| Crystal | Symmetry | Case | Method | Remark | Result |
|---|---|---|---|---|---|
| hafnon (hafnium(IV) silicate) | - | interstitial H atom neighboring a substitutional La impurity at the Hf site, charge -1, spin 1/2, about C1 symmetry, nucleus: La with 8 O at 2.31 to 2.50 Å and 1 H at 2.62 Å, part of the defect, 2.62 Å from the atom with the most spin | PBEsol on HSE06 geometries | this charge is never the stable one; the isotropic part lacks core polarization | ¹³⁹La isotropic hyperfine coupling constant -15.5 MHz; anisotropic ¹³⁹La hyperfine coupling constant b (A∥ = a + 2b) -0.46 MHz |
| fluorinated wurtzite ZnO(10-10), with 11.9 F per nm² | - | O atom (bonded to Ru, and to Zn of the surface) of intact adsorbed RuO4, coverage 0.75 per nm² | r2SCAN ΔSCF on r2SCAN+rVV10 geometries | its lab check passed, but had no case like this; the surface is metastable, as it has a lower form | O 1s core-level shift excluding final-state screening, relative to the same line of the substrate 1.77 eV |
| α-quartz silicon(IV) oxide | P3_221 | interstitial K atom neighboring a substitutional Mg impurity at the Si site, charge 0, spin 1/2, about C1 symmetry, nucleus: O with 1 Si at 1.61 Å, 1 Mg at 2.03 Å and 1 K at 2.43 Å, 2.37 Å from the atom with the most spin | HSE | HSE06, which gave the structure, may spread the hole too far | isotropic hyperfine interaction with the oxygen-17 nucleus -77.2 MHz; anisotropic part b of the ¹⁷O hyperfine interaction (A∥ = a_iso + 2b) -55.7 MHz; ¹⁷O NQCC -6.16 MHz; asymmetry parameter η 0.87; spin density integrated over the atom's Voronoi cell 0.348 electrons; integrated s spin density inside the atomic PAW sphere 0.012 electrons |
| amorphous InGaZnO_x (In/Ga/Zn molar ratio 1/3/6) | - | Ga atom (bonded to 5 O; 3.47 Å from the defect) at an O vacancy holding two H (charge +2; as one H on metal and a hydroxyl; the missing O was bonded to 4 Zn; nearest metals Zn at 1.8 Å, Zn at 2.1 Å, Zn at 2.7 Å, Zn at 2.9 Å and Ga at 3.5 Å) | LAK on r2SCAN geometries | such values missed their lab check; a learned potential made the glass | nuclear quadrupole coupling constant C_Q of ⁷¹Ga 9.1 MHz |
| amorphous oxide of In and Ga in the atomic ratio 1:1 | - | Ga atom (bonded to 5 O; to 4 O without the defect; 3.66 Å from the defect) at an O vacancy (charge +2; the missing O was bonded to 1 In and 2 Ga; nearest metals In at 2.4 Å, Ga at 2.9 Å, In at 3.3 Å, Ga at 3.4 Å and Ga at 3.5 Å) | HSE06 on r2SCAN geometries | such values missed their lab check; a learned potential made the glass; includes a lasting rearrangement of the glass | nuclear quadrupole coupling constant C_Q of ⁷¹Ga 13.5 MHz |
| B2H6 adsorbed on bare θ-TaN(0001), ending in Ta | - | coverage 1.12 per nm², reacted: split into BH (on Ta), 3 × H (on Ta) and BH2 (on Ta), 5 B-H bonds opened | RPBE | the surface is metastable, as it has a lower form | d_min(B_ads-Ta_surf) 2.17 Å |
| copper (Cu) | Fm-3m | Ga randomly substituted for Cu, 2.9 defects per 100 lattice sites, static lattice, directionally averaged | LDA + Kubo-Greenwood on PBEsol geometries | - | residual (zero-temperature) resistivity 2.9 μΩ-cm; residual electrical resistivity normalized by defect concentration 1.0 μΩ cm per % of sites |
| bare Pt(111) surface | - | band of the antisymmetric Ru-O stretch of O bonded to Pt and Ru (one mode per cell) at the reacting site after the step RuO4 → RuO3* + O*, 1.1 nm² supercell | rev-vdW-DF2 | the product may have lower forms | bond length averaged over the stretching bonds 1.792 Å |
| Sn(NMe2)4 adsorbed on bare rutile TiO2(110) | - | coverage 0.87 per nm², reacted: split into SnC6H18N3 (on O and Ti) and C2H6N (on Ti), 1 Sn-N bond opened | rev-vdW-DF2//r2SCAN+rVV10 | not checked against measurements; depends on the slab's thickness; other products may be lower | reactive adsorption energy from the gas (negative if exothermic) -2.77 eV |
| bare Si(100), with buckled dimers (p(2×2)) | - | surface Si atom (bonded to 3 Si, and to N of the adsorbate; 0.3 Å below the adsorbate-free surface's top heavy atom; one of 2 alike) beside the adsorbed product of the step Ti(NMe2)4 → Ti(NMe2)3* + NMe2*, coverage 0.85 per nm² | r2SCAN+rVV10 | the product may have lower forms | d_min(Si–Si) 2.36 Å; largest bonded Si–Si distance 2.40 Å; Si–N(ads) bond length 1.74 Å |
| amorphous oxide of In and Zn in the atomic ratio 1:5 | - | O atom (neighbours Zn at 2.00 Å (which has 4 O), Zn at 2.00 Å (3 O), Zn at 2.14 Å (4 O), In at 2.22 Å (6 O); 3.25 Å from the defect) at an O vacancy (charge 0; the missing O was bonded to 4 Zn; nearest metals Zn at 1.6 Å, Zn at 1.8 Å, Zn at 1.8 Å, Zn at 2.2 Å and Zn at 2.7 Å) | LAK on r2SCAN geometries | such values missed their lab check; a learned potential made the glass; it may ionize in a larger cell | nuclear quadrupole coupling constant C_Q of ¹⁷O 0.81 MHz; electric field gradient asymmetry parameter 0.36 |
| wurtzite GaN co-doped with Zn (16.7% of cation sites) and Si (16.7% of cation sites) | - | biaxially strained (0%) (0001) film, single Ga32Zn8Si8N48 SQS, coherent polarization reversal through the layered hexagonal phase | r2SCAN+rVV10 | - | V‡ per cation site 21.57 Å³; transition-state c/a ratio 1.596; calculated E_gap (at the transition state) 1.91 eV |
| hydroxylated α-Al2O3(0001), with 15.3 bridging OH per nm² | - | band of the bend of OH bonded to two Al (mixed with the rock of CH3 bonded to Si; the 3rd highest in wavenumber of 3 such; 3 modes per cell) at the reacting site before the step O-SiMe3* + AlMe3 → O-AlMe2* + SiMe4 (earlier: SiMe3(NMe2) binds at O-H and loses NMe2 as HNMe2), 1.4 nm² cell | GGA-PBEsol | not checked against measurements; rough, from few k-points | infrared intensity per cell, sum of the two in-plane polarizations 500 km/mol |
| NbN | P-6m2 | dissolved Sb, rich limits set by the pure elements or spontaneous vacancies, ignoring other compounds | optB86b-vdW on r2SCAN geometries | the same calculation in r2SCAN missed its lab check; this route is in doubt | equilibrium activation energy Q for diffusion via N vacancies in the Nb-rich limit, measured from its lowest-energy site 7.38 eV; activation energy for N-vacancy-mediated diffusion at equilibrium under N-rich conditions, referenced to the most stable site 15.39 eV |
| am-Ga2O3 | - | Ga atom (neighbours O at 1.86, 1.96, 1.98 and 2.14 Å; H at 1.62 Å; nearest metal Ga at 3.07 Å; 1.62 Å from the defect) at interstitial H (charge -1; as H on metal; nearest metals Ga at 1.6 Å, Ga at 1.9 Å, Ga at 2.9 Å, Ga at 3.0 Å and Ga at 3.4 Å) | HSE06 ΔSCF on r2SCAN geometries | not checked against measurements; a learned potential made the glass; usually not the lowest form at this charge; includes a lasting rearrangement of the glass; without the cell's charged background, about 0.2 eV higher per unit of positive charge | ΔEB(Ga 2p) with respect to the pristine-film Ga average -0.37 eV |
| tungsten silicide (WSi2) | I4/mmm | vacancy-mediated Y diffusion, W-site substitutional–vacancy pair, vacancy also on the W site | r²SCAN | - | Bader charge on Y in the most stable configuration 1.32 e; magnetic moment of Y in the lowest-energy state 0 μB; ΔV_rel (ground state) 10.4 Å³; shortest Y-Si distance in the lowest-energy state 2.69 Å; shortest Y-W distance in the lowest-energy state 3.17 Å |
| OH⁻ cleavage of Si-C in Si(OH)3-C6H5(aq), a cluster model of a low-κ film as made or after plasma | - | 1 M etchant, 3 more waters treated explicitly, associative channel | LC-ωPBE-D3(BJ)/SMD//B3LYP-D4 | this method missed its lab check; B3LYP-D4 and ωB97M-V disagree, so the saddle may be misplaced | Gibbs free energy barrier at 25 °C (largest rise from the reactants or any preceding minimum) 129.6 kJ mol⁻¹; log10 of the Eyring rate constant per bond (s⁻¹) at 25 °C and 1 M etchant -9.9 |
| [Ir(C3H4N2)(OH)(H2O)4]2+ (solvent: water) | - | octahedral, singlet, ligand bound by 1 ring N, protonated at ring N; ligand, in any protonation state: imidazole | B3LYP-D4/C-PCM with no outer waters | - | Ir–N(ring) bond length 2.011 Å; bond distance between iridium and the hydroxyl oxygen 1.998 Å; shortest Ir–OH2 bond length 2.069 Å; max. iridium–water bond length r(Ir–Ow) 2.134 Å |
| unpassivated (110) face of rutile-structured SnO2 | - | ordered monolayer of the carboxylic acid C19H38O2 (R-COOH → RCOO* + H*, R = octadecyl, H* on a surface anion) | r2SCAN+rVV10 on rev-vdW-DF2 geometries | this kind of calculation missed its lab check; sensitive to the slab's thickness; at one density or more, not every molecule is bonded to the surface; at one density or more, protons moved, so the layer isn't quite the equation's product | energetically most favorable coverage on a per-molecule basis (out of 2.33, 3.11 and 4.66) 2.33 molecules/nm² |
| rhombohedral perovskite lanthanum aluminium oxide | - | Al vacancy defect neighboring a substitutional N impurity at the O site, charge +2, atom: O with 1 N at 1.28 Å and 4 La at 2.67 to 3.00 Å, 1.3 Å from the defect | HSE06 ΔSCF on r2SCAN geometries | such values missed their lab check | O 1s core-level binding energy shift from the defect-free crystal 4.04 eV |
| Ti(CH3CH(CH3)OH)(NH2) adsorbed on N/Ti-terminated TiN(100) | - | - | rev-vdW-DF2 | some starts fell apart, so it may be short-lived | net charge of the adsorbed species by Bader analysis 0.40 e; work-function difference between the surface with and without the adsorbate, one adsorbate per 1.07 nm² -1.02 eV; harmonic ν_max of the adsorbate 3579 cm^-1 |
| germanium (111), monolayer hydrogen-terminated (one H per top Ge atom), after 7.2 H per nm² are replaced by chlorine | - | removal of one surface atom as GeCl2(g), surface unit cell of 1.25 nm² | r2SCAN+rVV10 | not checked against measurements; an upper bound | energy of removal at the most favourable site found, using surface ligands where any are needed 3.83 eV |
| Ga vacancy near the interface of an Al2SiO5 layer on a GaN(0001) substrate | - | 0.8 Å into the GaN from interface 1, the Ga face, (0001), of GaN against Al2SiO5, at a site bonded to 3 N + 1 O, Fermi level at the VBM of GaN, against α-Ga | HISS | one site in one model; the defect moves or rebonds away from this site; includes a wider rearrangement of the stack; not converged with the cell's size; a hybrid's energy for a metal is a doubtful reference; not checked against measurements | formation energy (q = +4) 2.18 eV; formation energy (q = +3) 2.77 eV; formation energy (q = +2) 4.56 eV |
| fluorinated monoclinic HfO2(-111), with 18.3 F per nm², after adding 6.1 HF per nm² | - | one impact of a neutral 25 eV Ar atom, at normal incidence, lateral offsets 1.12 Å from H (2.2 Å down from the top) and 0.58 Å from O (2.9 Å down from the top), surface at 0 K, at F_max on the projectile | RPBE on r2SCAN geometries | not checked against measurements; one trajectory, not a mean | E_pot − E_pot(slab at rest, projectile at ∞) 8.67 eV |
| amorphous In-Ga-Zn oxide (In:Ga:Zn = 1:4:1) | - | Ga atom (neighbours O at 1.84, 1.85 and 1.99 Å; H at 1.56 Å; nearest metal Ga at 2.99 Å; 1.56 Å from the defect) at an O vacancy holding two H (charge 0; as two H on metals; the missing O was bonded to 2 Ga and 1 Zn; nearest metals Ga at 1.8 Å, Ga at 2.4 Å, Zn at 2.6 Å, Ga at 3.0 Å and Ga at 3.6 Å) | r²SCAN | such values missed their lab check; a learned potential made the glass; includes a lasting rearrangement of the glass | nuclear quadrupole coupling constant C_Q of ⁷¹Ga 26.6 MHz; electric field gradient asymmetry parameter 0.77 |
| α-gallium mononitride | - | substitutional Ir impurity at the Ga site, charge +1, spin 1/2, about Cs symmetry, nucleus: Ga with 4 N at 1.93 to 1.94 Å, 3.26 Å from the atom with the most spin, mean of 2 alike | HSE | - | ⁶⁹Ga quadrupolar coupling constant CQ 9.16 MHz; asymmetry parameter η 0.51; spin density integrated over the atom's Voronoi cell 0.013 electrons; integrated s spin density inside the atomic PAW sphere 0.002 electrons; net p-electron spin within the atom's projector augmented-wave sphere 0.003 electrons; d-orbital spin population in the atom's PAW sphere 0.006 electrons |
| SiC | F-43m | Al on Si's site at the perfect screw dislocation, Burgers vector 1/2⟨110⟩, line along ⟨110⟩, core structure: glide set, reconstructed with a double period, one defect per 12.3 Å of line | HSE06 on r2SCAN geometries | not checked against measurements | thermodynamically stable defect charge state at the core, midgap Fermi level -1 e; thermodynamically stable defect charge state in bulk, midgap Fermi level -1 e; +1/-1 charge-state transition energy at the dislocation core, referenced to the bulk valence band edge 0.95 eV |
| cubic diamond (carbon) | - | substitutional S neighboring substitutional Be, global-minimum configuration found for each charge state | HSE | - | ΔE^f (q = 0, hydrostatic, ΔV/V0 = -1.5%) 448 meV; ΔE^f (q = 0, hydrostatic, ΔV/V0 = +1.5%) -441 meV; change in defect formation energy at -2% biaxial strain in the (001) plane, most favorable orientation, charge state 0 1048 meV; change in defect formation energy at +2% biaxial strain in the (001) plane, most favorable orientation, charge state 0 -1036 meV; E_form(ε = -1%) − E_form(ε = 0), uniaxial σ ∥ [110], q = 0, lowest-energy orientation 229 meV; E_form(ε = +1%) − E_form(ε = 0), uniaxial σ ∥ [110], q = 0, lowest-energy orientation -287 meV |
| Nb2O5 in non-crystalline form | - | reaction Nb-O + CH3OH → Nb-OCH3 + H-O of one molecule with one Nb-O bond, single 2.05 Å bond picked for low TS energy, attacked Nb 6-fold coordinated by O, leaving O 2-fold coordinated by Nb, bond angle at that O 135° | r2SCAN+rVV10 | a learned potential made the glass; the attacked bond doesn't fully break | change in zero-point energy from the isolated gas molecule and empty glass to the transition state -0.01 eV; change in zero-point energy on reaction (from the free molecule and the empty glass) 0.08 eV |
| amorphous InGaZnO_x (In/Ga/Zn molar ratio 2/3/1) | - | O atom (bonded to 1 In, 1 Ga and 1 Zn; 3.68 Å from the defect) at an O vacancy (charge +2; the missing O was bonded to 4 In; nearest metals In at 2.0 Å, In at 2.3 Å, In at 2.3 Å, In at 2.4 Å and Ga at 3.8 Å) | r²SCAN | such values missed their lab check; a learned potential made the glass; includes a lasting rearrangement of the glass | nuclear quadrupole coupling constant C_Q of ¹⁷O 4.44 MHz; electric field gradient asymmetry parameter 0.73 |
| MoO2Br2 + TiCl4 → MoO2BrCl + TiBrCl3 (gas-phase ligand exchange) | - | - | PBE0-D3(BJ)//ωB97X-D3(BJ) | not checked against measurements | enthalpy of reaction at 298 K 4.4 kJ mol⁻¹ |
| amorphous In-Ga-Zn oxide (In:Ga:Zn = 4:1:1) | - | O atom (bonded to 2 In and 2 Ga; 2.61 Å from the defect) at an O vacancy (charge 0; the missing O was bonded to 3 In; nearest metals In at 1.7 Å, In at 2.1 Å, In at 2.5 Å, In at 3.1 Å and In at 3.1 Å) | LAK on r2SCAN geometries | such values missed their lab check; a learned potential made the glass; it may ionize in a larger cell | nuclear quadrupole coupling constant C_Q of ¹⁷O -3.38 MHz |